Computed values

[scalar-relativistic Hartree-Fock] isolated neutral Sc–Sn diatomic system, lowest-lying state found, central collision (b = 0), energy in the centre-of-mass frame (remark: not checked against measurements): distance of closest approach (at 1 eV) = 2.265 Å, distance of closest approach (at 3 eV) = 2.106 Å, distance of closest approach (at 10 eV) = 1.777 Å, distance of closest approach (at 30 eV) = 1.465 Å, distance of closest approach (at 100 eV) = 1.135 Å, distance of closest approach (at 300 eV) = 0.850 Å
[scalar-relativistic r²SCAN] an isolated pair of neutral Rb and Nb atoms, lowest electronic state found, head-on collision, by centre-of-mass energy (remark: not checked against measurements): distance of closest approach (at 1 eV) = 2.248 Å, distance of closest approach (at 3 eV) = 2.042 Å, distance of closest approach (at 10 eV) = 1.750 Å, distance of closest approach (at 30 eV) = 1.475 Å, distance of closest approach (at 100 eV) = 1.172 Å, distance of closest approach (at 300 eV) = 0.905 Å
[scalar-relativistic MP2] an isolated pair of neutral Cu and Lu atoms, lowest electronic state found, head-on collision, by centre-of-mass energy (remark: not checked against measurements; less sure, as one determinant describes the pair poorly): distance of closest approach (at 30 eV) = 1.309 Å, distance of closest approach (at 100 eV) = 1.064 Å, distance of closest approach (at 300 eV) = 0.850 Å
[scalar-relativistic CCSD(T)] isolated neutral Al–Ba diatomic system, lowest-lying state found, central collision (b = 0), energy in the centre-of-mass frame (remark: not checked against measurements): distance of closest approach (at 1 eV) = 2.410 Å, distance of closest approach (at 3 eV) = 2.136 Å, distance of closest approach (at 10 eV) = 1.775 Å, distance of closest approach (at 30 eV) = 1.458 Å, distance of closest approach (at 100 eV) = 1.103 Å, distance of closest approach (at 300 eV) = 0.804 Å